Within DFT-r2SCAN, a Zn atom (bonded to 4 O; 3.15 Å from the defect) at an O vacancy holding two H (charge 0; as two H on metals; the missing O was bonded to 4 In; nearest metals In at 1.9 Å, In at 2.4 Å, In at 2.6 Å, In at 3.5 Å and In at 3.6 Å) in amorphous In-Ga-Zn oxide (In:Ga:Zn = 2:1:1) (remark: such values missed their lab check; a learned potential made the glass; includes a lasting rearrangement of the glass) is found to have a nuclear quadrupole coupling constant C_Q of ⁶⁷Zn of 23.1 MHz and an EFG tensor asymmetry of 0.43.

Within HSE06 on r²SCAN geometries, a Zn atom (bonded to 4 O at 1.94 to 2.18 Å) in amorphous InGaZnO4 of low density (5.24 g/cm³) (defect-free, quenched sample 8) (remark: such values missed their lab check; a learned potential made the glass) is found to have a nuclear quadrupole coupling constant C_Q of ⁶⁷Zn of 33.9 MHz.

A Zn atom (bonded to 4 O; to 5 O without the defect; 2.62 Å from the defect) at an O vacancy (charge +2; the missing O was bonded to 1 In and 2 Ga; nearest metals Ga at 2.0 Å, In at 2.4 Å, Ga at 2.6 Å, Zn at 2.6 Å and In at 3.2 Å) in non-crystalline In–Ga–Zn oxide with [In]:[Ga]:[Zn] = 1:2:1 was studied in HSE06 on r²SCAN geometries (remark: such values missed their lab check; a learned potential made the glass; includes a lasting rearrangement of the glass), where its nuclear quadrupole coupling constant C_Q of ⁶⁷Zn equals -17.5 MHz.

Within HSE06 on r²SCAN geometries, a Zn atom (bonded to 5 O at 1.92 to 2.29 Å) in non-crystalline In–Ga–Zn oxide with [In]:[Ga]:[Zn] = 2:2:1 (defect-free, quenched sample 4) (remark: such values missed their lab check; a learned potential made the glass) is found to have a nuclear quadrupole coupling constant C_Q of ⁶⁷Zn of 22.0 MHz.

Within HSE06 on r²SCAN geometries, a Zn atom (bonded to 4 O; 3.83 Å from the defect) at an O vacancy holding one H (charge +1; as H on metal; the missing O was bonded to 1 Ga and 2 Zn; nearest metals Ga at 1.7 Å, Zn at 1.9 Å, Zn at 2.9 Å, Ga at 3.4 Å and Zn at 3.4 Å) in non-crystalline In–Ga–Zn oxide with [In]:[Ga]:[Zn] = 1:1:4 (remark: such values missed their lab check; a learned potential made the glass) is found to have a nuclear quadrupole coupling constant C_Q of ⁶⁷Zn of 19.0 MHz.

Within LAK on r²SCAN geometries, a Zn atom (bonded to 4 O; to 5 O without the defect; 2.04 Å from the defect) at an O vacancy (charge 0; the missing O was bonded to 1 Ga and 3 Zn; nearest metals Zn at 1.4 Å, Ga at 1.6 Å, Zn at 2.0 Å, Zn at 2.0 Å and Ga at 3.1 Å) in amorphous In-Ga-Zn oxide (In:Ga:Zn = 1:3:2) (remark: such values missed their lab check; a learned potential made the glass) is found to have a nuclear quadrupole coupling constant C_Q of ⁶⁷Zn of 24.9 MHz.

A Zn atom (bonded to 4 O; 3.87 Å from the defect) at an O vacancy holding one H (charge +1; as H on metal; the missing O was bonded to 4 Zn; nearest metals Zn at 1.8 Å, Zn at 1.9 Å, Zn at 1.9 Å, Zn at 2.7 Å and Ga at 3.8 Å) in amorphous Ga-Zn oxide (Ga:Zn = 1:5) was studied in HSE06 on r²SCAN geometries (remark: such values missed their lab check; a learned potential made the glass), where its nuclear quadrupole coupling constant C_Q of ⁶⁷Zn equals 22.0 MHz.

A Zn atom (bonded to 4 O at 1.93 to 2.04 Å) (the lower in coupling of 2 such) in non-crystalline In–Ga–Zn oxide with [In]:[Ga]:[Zn] = 5:1:3 (defect-free, quenched sample 3) was studied in r²SCAN with semicore states (remark: such values missed their lab check; a learned potential made the glass), where its nuclear quadrupole coupling constant C_Q of ⁶⁷Zn equals -13.3 MHz.

A Zn atom (bonded to 4 O; 3.53 Å from the defect) at an O vacancy holding one H (charge +1; as H on metal; the missing O was bonded to 1 In, 1 Ga and 2 Zn; nearest metals Zn at 2.0 Å, Zn at 2.0 Å, In at 2.2 Å, Ga at 2.5 Å and Zn at 3.4 Å) in amorphous In-Ga-Zn oxide (In:Ga:Zn = 1:1:2) was studied in DFT-r2SCAN (remark: such values missed their lab check; a learned potential made the glass), where its nuclear quadrupole coupling constant C_Q of ⁶⁷Zn equals 18.2 MHz and its EFG tensor asymmetry equals 0.37.

Within LAK on r²SCAN geometries, a Zn atom (bonded to 4 O; 1.91 Å from the defect) at an O vacancy holding one H (charge +1; as H on metal; the missing O was bonded to 4 Zn; nearest metals Zn at 1.9 Å, Zn at 2.0 Å, Zn at 2.0 Å, Zn at 2.8 Å and Zn at 3.1 Å) in amorphous ternary oxide containing indium and zinc in a mole ratio of 1 to 5 (remark: such values missed their lab check; a learned potential made the glass; the sign means little, as η is near 1) is found to have a nuclear quadrupole coupling constant C_Q of ⁶⁷Zn of 15.7 MHz.

Within LAK on r²SCAN geometries, a Zn atom (bonded to 4 O; 2.74 Å from the defect) at an O vacancy (charge 0; the missing O was bonded to 1 In and 3 Zn; nearest metals Zn at 1.5 Å, Zn at 1.7 Å, Zn at 1.7 Å, Zn at 2.7 Å and In at 3.0 Å) in amorphous ternary oxide containing indium and zinc in a mole ratio of 1 to 1 (remark: such values missed their lab check; a learned potential made the glass; it may ionize in a larger cell; includes a lasting rearrangement of the glass; the sign means little, as η is near 1) is found to have a nuclear quadrupole coupling constant C_Q of ⁶⁷Zn of 18.9 MHz.

A Zn atom (bonded to 4 O; 3.30 Å from the defect) at interstitial H (charge +1; as a hydroxyl; nearest metals Zn at 2.2 Å, Zn at 2.3 Å, Zn at 2.4 Å, In at 2.8 Å and In at 2.9 Å) in non-crystalline In–Ga–Zn oxide with [In]:[Ga]:[Zn] = 5:1:6 was studied in LAK on r²SCAN geometries (remark: such values missed their lab check; a learned potential made the glass), where its nuclear quadrupole coupling constant C_Q of ⁶⁷Zn equals 12.9 MHz.

Within LAK on r²SCAN geometries, a Zn atom (bonded to 4 O; 3.48 Å from the defect) at an O vacancy (charge +2; the missing O was bonded to 1 In, 2 Ga and 1 Zn; nearest metals Zn at 2.3 Å, In at 2.6 Å, Ga at 2.8 Å, Ga at 2.9 Å and Ga at 3.1 Å) in amorphous In-Ga-Zn oxide (In:Ga:Zn = 1:3:6) (remark: such values missed their lab check; a learned potential made the glass) is found to have a nuclear quadrupole coupling constant C_Q of ⁶⁷Zn of 40.8 MHz.

Within HSE06 on r²SCAN geometries, a Zn atom (bonded to 4 O at 1.92 to 2.04 Å) in non-crystalline In–Ga–Zn oxide with [In]:[Ga]:[Zn] = 3:1:2 (defect-free, quenched sample 1) (remark: such values missed their lab check; a learned potential made the glass) is found to have a nuclear quadrupole coupling constant C_Q of ⁶⁷Zn of 16.6 MHz.

Within DFT-r2SCAN, a Zn atom (bonded to 5 O at 1.96 to 2.47 Å) in non-crystalline In–Ga–Zn oxide with [In]:[Ga]:[Zn] = 4:2:3 (defect-free, quenched sample 6) (remark: such values missed their lab check; a learned potential made the glass) is found to have a nuclear quadrupole coupling constant C_Q of ⁶⁷Zn of 12.6 MHz and an EFG tensor asymmetry of 0.69.

A Zn atom (bonded to 4 O; 2.87 Å from the defect) at an O vacancy holding one H (charge -1; as H on metal; the missing O was bonded to 1 In and 3 Zn; nearest metals Zn at 1.5 Å, Zn at 1.7 Å, Zn at 1.8 Å, Zn at 2.6 Å and Zn at 2.9 Å) in amorphous ternary oxide containing indium and zinc in a mole ratio of 1 to 3 was studied in LAK on r²SCAN geometries (remark: such values missed their lab check; a learned potential made the glass; metals trap two of the electrons, and in HSE06 such forms are almost never as stable as charge +1), where its nuclear quadrupole coupling constant C_Q of ⁶⁷Zn equals -21.0 MHz.

A Zn atom (neighbours O at 2.04, 2.04, 2.07 and 2.20 Å; H at 1.72 Å; nearest metal Zn at 2.86 Å; 1.72 Å from the defect) at an O vacancy holding two H (charge +2; as one H on metal and a hydroxyl; the missing O was bonded to 2 In and 2 Zn; nearest metals In at 2.0 Å, Zn at 2.1 Å, In at 2.7 Å, Zn at 3.3 Å and Zn at 3.4 Å) in amorphous ternary oxide containing indium and zinc in a mole ratio of 2 to 1 was studied in DFT-r2SCAN (remark: such values missed their lab check; a learned potential made the glass), where its nuclear quadrupole coupling constant C_Q of ⁶⁷Zn equals -14.8 MHz and its EFG tensor asymmetry equals 0.46.

Within DFT-r2SCAN, a Zn atom (bonded to 5 O; 3.29 Å from the defect) at interstitial H (charge -1; as H on metal; nearest metals Zn at 1.6 Å, In at 2.0 Å, Zn at 2.3 Å, Zn at 2.8 Å and In at 3.3 Å) in amorphous ternary oxide containing indium and zinc in a mole ratio of 1 to 2 (remark: such values missed their lab check; a learned potential made the glass; usually not the lowest form at this charge) is found to have a nuclear quadrupole coupling constant C_Q of ⁶⁷Zn of 12.3 MHz and an EFG tensor asymmetry of 0.36.

Within HSE06 on r²SCAN geometries, a Zn atom (bonded to 4 O; to 5 O without the defect; 2.30 Å from the defect) at an O vacancy holding two H (charge +2; as one H on metal and a hydroxyl; the missing O was bonded to 2 Ga and 1 Zn; nearest metals Ga at 1.8 Å, Ga at 1.9 Å, Zn at 2.3 Å, Zn at 2.7 Å and Zn at 3.6 Å) in amorphous ternary oxide containing gallium and zinc in a mole ratio of 1 to 2 (remark: such values missed their lab check; a learned potential made the glass) is found to have a nuclear quadrupole coupling constant C_Q of ⁶⁷Zn of 47.7 MHz.

Within LAK on r²SCAN geometries, a Zn atom (bonded to 3 O; 3.61 Å from the defect) at an O vacancy (charge +2; the missing O was bonded to 2 In and 2 Zn; nearest metals In at 2.0 Å, Zn at 2.4 Å, In at 2.7 Å, Zn at 2.8 Å and In at 3.4 Å) in non-crystalline In–Ga–Zn oxide with [In]:[Ga]:[Zn] = 4:1:1 (remark: such values missed their lab check; a learned potential made the glass; includes a lasting rearrangement of the glass) is found to have a nuclear quadrupole coupling constant C_Q of ⁶⁷Zn of 56.6 MHz.

Within LAK on r²SCAN geometries, a Zn atom (neighbours O at 1.87, 2.06 and 2.09 Å; H at 1.61 Å; nearest metal Zn at 2.70 Å; 1.61 Å from the defect) at interstitial H (charge -1; as H on metal; nearest metals Zn at 1.6 Å, Zn at 1.9 Å, Zn at 2.1 Å, Zn at 2.3 Å and Zn at 3.0 Å) in non-crystalline In–Ga–Zn oxide with [In]:[Ga]:[Zn] = 2:1:3 (remark: such values missed their lab check; a learned potential made the glass; usually not the lowest form at this charge; the sign means little, as η is near 1) is found to have a nuclear quadrupole coupling constant C_Q of ⁶⁷Zn of 38.9 MHz and an EFG tensor asymmetry of 0.87.

Within r²SCAN with semicore states, a Zn atom (bonded to 5 O at 1.98 to 2.24 Å) in amorphous In-Zn oxide (In:Zn = 5:1) (defect-free, quenched sample 1) (remark: such values missed their lab check; a learned potential made the glass) is found to have a nuclear quadrupole coupling constant C_Q of ⁶⁷Zn of -18.4 MHz.

Within LAK on r²SCAN geometries, a Zn atom (neighbours O at 1.93, 2.03, 2.05 and 2.14 Å; H at 1.79 Å; nearest metal Zn at 2.88 Å; 1.79 Å from the defect) at interstitial H (charge -1; as H on metal; nearest metals Zn at 1.8 Å, In at 1.8 Å, Zn at 3.0 Å, Ga at 3.0 Å and In at 3.0 Å) in non-crystalline In–Ga–Zn oxide with [In]:[Ga]:[Zn] = 2:1:2 (remark: such values missed their lab check; a learned potential made the glass; usually not the lowest form at this charge; includes a lasting rearrangement of the glass) is found to have a nuclear quadrupole coupling constant C_Q of ⁶⁷Zn of 19.7 MHz and an EFG tensor asymmetry of 0.79.